Zr2Ta2MoC5 in C2/m, neutral C interstitial (C_i), 30-atom host supercell | r2SCAN meta-GGA | electronic DOS in a window of about ±0.4 eV centered on the Fermi energy: 0.308 states/eV per atom
SrGaAlSe4 (101) surface in P4/nbm, 9.6 Å thick film | PBEsol+D3 | electron affinity (EA): 3.54 eV
Mn2HfWO8 (010) surface in Cmmm, 10.5 Å thick film | r2SCAN+rVV10 (remark: not the ground state) | ionization potential: 6.14 eV
alpha″-Fe8N | HSE06 hybrid DFT | electronic DOS in a window of about ±0.2 eV centered on the Fermi energy: 0.349 states/eV per atom | electron spin polarization in an energy window around EF: -30.20 % | highest spin magnetic moment among all atomic sites: 3.080 Bohr magnetons; vs lab value: ordered moment = 2.8 μB (α'', powder, for Fe, 298 K, average over Fe sites, approximate, neutron diffraction)
HfZr3P4 in Pm-3m, As substituting for P (next to 2 Hf and 4 Zr), 1 in 16 | PET-MAD-S 1.6 (machine-learned potential) | substitutional energy: 0.47 eV
CuAu-type NbIr (101) surface, 4.6 Å thick film | HISS | theoretical band gap: 0.00 eV; vs lab value: bulk NbIr (phase not stated): band gap = 0 eV (a metal, no gap)
AuSbTe (110) surface in C2/c, 8.4 Å thick film | vdW-DF2 | theoretical lowest direct bandgap: 0.660 eV
Ca4La in R-3m, neutral missing La atom (v_La), 35-atom host supercell, Ca-rich regime | PET-OMat-S (machine-learned potential) | defect formation energy: 1.25 eV
KNaCu2S2 in Imm2 | PET-MAD-S 1.6+D3(BJ) (machine-learned potential) | cell volume per atom: 19.3 Å3/atom
Cs2Tl3I2Br3 in C2/m | HSE06 hybrid DFT | average distance from I to its 2 nearest neighbors: 3.423 Å | average distance from Br to its 2 nearest neighbors: 3.344 Å
ScInN2 in Pmma | LAK | theoretical band gap: 1.44 eV
Tl3SCl in C2/m, neutral missing Tl atom (v_Tl) (next to 3 Cl and 1 S), pure-element reservoirs, 30-atom supercell | DFT-LDA (remark: doubtful: it includes the strain energy of another functional's geometry) | defect formation energy: 0.82 eV
Sc2RuCo in P4/mmm | r2SCAN meta-GGA | formation energy: -0.43 eV per atom
CaLaZnIn (110) surface in F-43m, 8.0 Å thick film | r2SCAN+SOC (remark: doubtful: it includes the strain energy of another functional's geometry) | γ_surf: 0.79 J/m2
HfZrSn (100) surface in Pnma, 11.7 Å thick film | r2SCAN meta-GGA | avg. NN distance rNN: 2.961 Å | film thickness (nucleus to nucleus): 10.34 Å | shortest interatomic contact: 2.897 Å
Fe2Ga2S5 in P-3m1 | r2SCAN meta-GGA (remark: not the ground state) | magnetic moment per atom: 0.89 Bohr magnetons per atom